Simulation summary

cubic diamond (C), substitutional cobalt (CoC), 1/54 substitution; DFT-HSE06; computed largest spacing between adjacent energy levels near the Fermi level 3.149 eV; computed energy separation between the highest filled and lowest empty states 0.000 eV; vs measured: undoped C (diamond, Fd-3m): band gap 5.5 eV (bulk)
Ge(101) slab (space group P42/mnm), H-passivated thin film, t = 9.7 Å; DFT-PBEsol; computed energy band gap 1.47 eV